Simulation summary

* rhombohedral Ca2N (space group No. 166), substitutional carbon on the nitrogen site, 25% C: r²SCAN a-axis lattice constant 3.676 angstrom, c 19.49 angstrom, mean dopant-site bond length (CN = 6) 2.482 angstrom, volume change per atom 5.163 %
* V2AlC MAX phase, substitutional nitrogen on the carbon site, 1 in 8: r²SCAN a-axis lattice constant 2.882 angstrom, c 13.10 angstrom, mean dopant-site bond length (CN = 6) 1.998 angstrom, volume change per atom -0.358 %